Calculated properties

Calculations on lanthanum molybdenum oxide (LaMoO4) (space group I4_1/a, tetragonal) with r²SCAN yield a volume per atom of 14.2 Å³/atom.
With LDA, we obtain for hafnium zirconium tantalum nitride (Hf3Zr2TaN6) (space group P3m1, trigonal) an electronic density of states near the Fermi level (within about 0.4 eV) of 0.284 states/eV per atom.
With LDA, we obtain for lead cadmium zinc selenide (Pb2CdZnSe4) (space group Pmmm, orthorhombic) a calculated band gap of 0.00 eV.
Calculations on intermetallic VPdAu (space group Pmmm, orthorhombic) with HSEsol yield an electronic density of states near the Fermi level (within about 0.2 eV) of 0.404 states/eV per atom.
With HSEsol, we obtain for strontium lanthanum platinum phosphide (SrLaPt2P2) (space group P-3m1, trigonal) (under biaxial strain of -2% in the (0001) plane) a calculated band gap of 0.00 eV.
With PET-OMat-S (machine-learned potential), we obtain for intermetallic SrMg2Ag4 (space group I4/mmm, tetragonal) (uniaxial [110] strain of +2%) a volume per atom of 22.1 Å³/atom.
With N12-SX, we obtain for intermetallic ZrAgZn2 (space group Fm-3m, cubic) an electronic density of states near the Fermi level (within about 0.2 eV) of 0.338 states/eV per atom and a ⟨v_F⟩ of 7.026 10⁵ m/s.
With LDA, we obtain for intermetallic PdNiInSn (space group P4mm, tetragonal) (uniaxial [001] strain of -1.2%) an electronic density of states near the Fermi level (within about 0.2 eV) of 0.381 states/eV per atom and a ⟨v_F⟩ of 6.660 10⁵ m/s.
With MACE-MPA-0 (machine-learned potential), we obtain for magnesium yttrium oxide (Mg2Y2O5) (space group P6_3/mmc, hexagonal) a shear modulus (VRH average) of 50.33 GPa, a VRH-averaged elastic modulus E of 132.1 GPa, a C11 of 212.3 GPa, a C12 of 129.2 GPa, a C13 of 58.44 GPa and a C33 of 167.3 GPa.
With r²SCAN, we obtain for AlHf2NbO8 (space group I-4m2) (-2.4% biaxial strain in the (001) plane) a median of the energy distribution of optical transitions of 8.801 eV, an energy difference ΔE with respect to the unstrained lattice of 17.90 meV per atom and a mean biaxial stress (tension positive) of -9.904 GPa.
Calculations on La2O2Cl5 (space group Cmmm) with PBEsol yield a volumetric mass density of 1.858 g cm⁻³, an average nearest-neighbor distance of 2.354 Å, a unit cell dimension a of 9.811 Å, a unit-cell edge length b of 20.74 Å, a c lattice constant of 4.279 Å and an average La-site bond length (2 nearest neighbors) of 2.139 Å.
With PBEsol, we obtain for manganese iron germanide (MnFeGe) (space group Pmmn, orthorhombic) (at p = 6 GPa) a magnetic moment of 1.54 μ_B/atom.
Calculations on orthorhombic CuGeO3 (space group Pmma, orthorhombic) (+3% [001]/[100] shear strain) with optB88-vdW yield an electronic density of states near the Fermi level (within about 0.2 eV) of 0.294 states/eV per atom, a spin polarization near the Fermi level of -41.77 % and a highest spin moment of any atom of 0.555 Bohr magnetons.
With PET-OMat-S (machine-learned potential), we obtain for vanadium nitride (VN4) (space group P-1, triclinic) (remark: not the ground state) a volume per atom of 8.4 Å³/atom.
Calculations on C18H12N4 (space group P-1, triclinic) (at p = 1 GPa) with r²SCAN+D3(BJ) yield a longest C bond length in the first coordination shell of 1.438 Å and a (V − V_0)/V_0 of -7.059 %.
With MACE-MPA-0 (machine-learned potential), we obtain for Al1 Be2 Ga1 P6 Si2 (space group P1, triclinic) a shear modulus (VRH average) of 47.71 GPa, a VRH-averaged elastic modulus E of 120.3 GPa, a Poisson's ratio from the Hill-averaged bulk and shear moduli of 0.260, a polycrystalline longitudinal elastic wave velocity v_l of 7.347 km/s, an aggregate shear-wave velocity V_S of 4.182 km/s and a Debye characteristic temperature from elastic data of 527.1 K.
With MACE-MPA-0 (machine-learned potential), we obtain for silver indium tin telluride (AgInSnTe4) (space group I-4, tetragonal) (remark: without LO-TO splitting) a highest Γ-point phonon frequency of 172 cm-1.
With BEEF-vdW, we obtain for indium gallium aluminum antimonide (In3GaAl3Sb7) (space group R3m, rhombohedral) (remark: doubtful: it includes the strain energy of another functional's geometry) a ΔE_f of -0.10 eV per atom.
Calculations on intermetallic Ag3Au3Sn2 (space group R3m, rhombohedral) with TPSS yield an electronic density of states near the Fermi level (within about 0.2 eV) of 0.235 states/eV per atom.
Calculations on yttrium zirconium selenide (Y2Zr2Se7) (space group C2/m, monoclinic) with optPBE-vdW (remark: doubtful) yield a m_e* of 1.16 m_e.
With HSE12, we obtain for Ag2ReCl6 (space group Fm-3m) a highest spin moment of any atom of 2.673 Bohr magnetons and a median of the energy distribution of optical transitions of 9.235 eV.
With TM, we obtain for lutetium gallium chloride (LuGaCl6) (space group C2, monoclinic) a median of the energy distribution of optical transitions of 8.890 eV.
Calculations on intermetallic Ti5Cd3 (space group Cmmm, orthorhombic) with PBEsol (remark: doubtful: the average over energy may be far from the value at the Fermi level itself, and can even change the other way) yield an electronic density of states near the Fermi level (within about 0.2 eV) of 1.229 states/eV per atom.
With MACE-MPA-0 (machine-learned potential), we obtain for A15 Cr3Si (under biaxial strain of +2% in the (001) plane) an energy difference ΔE with respect to the unstrained lattice of 13.42 meV per atom and a mean biaxial stress (tension positive) of 9.125 GPa.
Calculations on Au2 C3 S3 (space group P-1, triclinic) with BEEF-vdW (remark: doubtful: it includes the strain energy of another functional's geometry) yield a ΔE_f of 0.09 eV per atom.
Calculations on CO2-III with LDA yield a calculated band gap of 6.32 eV.
Calculations on indium gallium selenide (In5GaSe6) (space group Cm, monoclinic) (under biaxial strain of +2% in the (001) plane) with optPBE-vdW (remark: doubtful: the gap is so narrow that the bands may be crossed or inverted) yield a calculated band gap of 0.08 eV.
With rVV10, we obtain for Mo1 S2 Se2 Ti1 (space group P3m1, trigonal) (uniaxial [11-20] strain of -1.5%) an electronic density of states near the Fermi level (within about 0.2 eV) of 0.291 states/eV per atom, an energy difference ΔE with respect to the unstrained lattice of 2.041 meV per atom and an applied uniaxial stress (σ > 0 for tension) of -2.075 GPa.
Calculations on PtB (space group I4/mmm) (+3.6% shear strain between [110] and [001]) with PBEsol yield an electronic density of states near the Fermi level (within about 0.2 eV) of 0.096 states/eV per atom, an energy difference ΔE with respect to the unstrained lattice of 3.040 meV per atom and a shear component of the stress tensor of 1.992 GPa.
With HSE06, we obtain for Al1 Cu2 Ga1 S1 Se3 (space group P1, triclinic) a ΔE_f of -0.75 eV per atom.
With PBEsol, we obtain for 4Hb-TaSe2 (under biaxial strain of +2.4% in the (10-10) plane) an electronic density of states near the Fermi level (within about 0.4 eV) of 0.560 states/eV per atom.
With SevenNet-0 (machine-learned potential), we obtain for C2 Ge1 Si7 (space group R3m, rhombohedral) (under biaxial strain of -1.5% in the (11-20) plane) an energy difference ΔE with respect to the unstrained lattice of 4.560 meV per atom and a mean biaxial stress (tension positive) of -3.053 GPa.